Simulation summary

* InAl3O6 in Cm, +1.6% biaxial strain in the (001) plane, other dimensions held: SevenNet-l3i5 (machine-learned potential) strain energy 2.727 meV per atom, avg. in-plane stress (+ = tension) 2.288 GPa
* cubic perovskite BaMoO3, +1% (110) biaxial strain: MACE-MPA-0 (machine-learned potential) strain energy 1.875 meV per atom, avg. in-plane stress (+ = tension) 2.091 GPa
* beryllium aluminate in Pnma, +3.38% shear, axes [001] and [100]: SevenNet-0 (machine-learned potential) strain energy 3.758 meV per atom, shear component of the stress tensor 4.260 GPa
* NbWReS6, two-dimensional crystal, biaxial strain ε∥ = +2.4%: PET-OMAD-S+D3(BJ) (machine-learned potential) strain energy 15.42 meV per atom, average in-plane stress σ2D (+ tensile, − compressive) 3.441 N/m
* osmium diantimonide in Pnnm, uniaxial strain ε = -1% along [100]: PET-OMat-S (machine-learned potential) strain energy 1.027 meV per atom, uniaxial tensile stress (negative in compression) -1.533 GPa
* La3In4Cl in I4/mcm, -1.5% (100) biaxial strain: PET-OMat-S (machine-learned potential) strain energy 4.627 meV per atom, avg. in-plane stress (+ = tension) -1.744 GPa
* Ba2ZrTiO6 in Pmm2, uniaxial strain ε = -0.8% along [100]: PBEsol strain energy 0.818 meV per atom, uniaxial tensile stress (negative in compression) -2.185 GPa
* NbAl5 in P6322, uniaxial strain ε = +1.6% along [0001]: r²SCAN strain energy 2.012 meV per atom, uniaxial tensile stress (negative in compression) 2.621 GPa
* cadmium oxide in Fm-3m, uniaxial strain ε = +0.8% along [110]: PBEsol strain energy 0.315 meV per atom, uniaxial tensile stress (negative in compression) 0.971 GPa
* zincblende cadmium telluride in F-43m, uniaxial strain ε = +2.4% along [001]: WC (remark: doubtful: it includes the strain energy of another functional's geometry) strain energy 0.953 meV per atom
* Ge2Si in C2/m, (010) plane strained biaxially by +1%, remaining dimensions unchanged: PET-OMAD-S (machine-learned potential) strain energy 2.336 meV per atom, avg. in-plane stress (+ = tension) 1.681 GPa
* CuCo4AlSe8 in F-43m, -1.5% uniaxial strain along [111]: PBE strain energy 1.617 meV per atom, uniaxial tensile stress (negative in compression) -1.838 GPa
* K2TaNbO6 in Pm, uniaxial strain ε = +1.5% along [001]: PBEsol strain energy 1.127 meV per atom, uniaxial tensile stress (negative in compression) 1.998 GPa
* CoNi2Si6 in P-3m1, -1.5% biaxial strain in the (0001) plane: GFN1-xTB (tight binding) strain energy 4.063 meV per atom, avg. in-plane stress (+ = tension) -2.832 GPa
* Cd2SeTe in R3m, -1.2% (0001) biaxial strain: bond-order (force field) strain energy 1.694 meV per atom, avg. in-plane stress (+ = tension) -0.833 GPa
* In2CS in P3m1, (0001) plane strained biaxially by +2%, remaining dimensions unchanged: PBEsol+D3(BJ) strain energy 9.882 meV per atom, avg. in-plane stress (+ = tension) 3.776 GPa
* Pb5SSe4 in Immm, uniaxial strain ε = +1.2% along [001]: GFN1-xTB (tight binding) strain energy 0.736 meV per atom, uniaxial tensile stress (negative in compression) 0.759 GPa
* Ba2HfPbO6 in P4/mmm, +1% (001) biaxial strain: PET-MAD-S 1.6+D3(BJ) (machine-learned potential) strain energy 2.974 meV per atom, avg. in-plane stress (+ = tension) 3.086 GPa
* ferroelectric orthorhombic zirconium dioxide, uniaxial strain ε = +2.25% along [001]: PBE strain energy 5.554 meV per atom, uniaxial tensile stress (negative in compression) 6.934 GPa
* Mg3In3Si2 in Pm, -3.6% (001) biaxial strain: PET-MAD-S 1.6 (machine-learned potential) strain energy 17.24 meV per atom, avg. in-plane stress (+ = tension) -3.656 GPa
* TaNbAsP in Pmm2, +0.75% (001) biaxial strain: r²SCAN strain energy 2.040 meV per atom, avg. in-plane stress (+ = tension) 2.774 GPa
* InAlSb2 in Pmn21, (100) plane strained biaxially by +1.5%, remaining dimensions unchanged: PBEsol strain energy 4.899 meV per atom, avg. in-plane stress (+ = tension) 1.604 GPa
* MoGeSi in Cmcm, -1% (010) biaxial strain: PET-MAD-S 1.6 (machine-learned potential) strain energy 3.831 meV per atom, avg. in-plane stress (+ = tension) -4.347 GPa
* Hf3VAlSi3 in Pm, uniaxial strain ε = +3.6% along [010]: PET-OMat-S (machine-learned potential) strain energy 11.27 meV per atom, uniaxial tensile stress (negative in compression) 5.858 GPa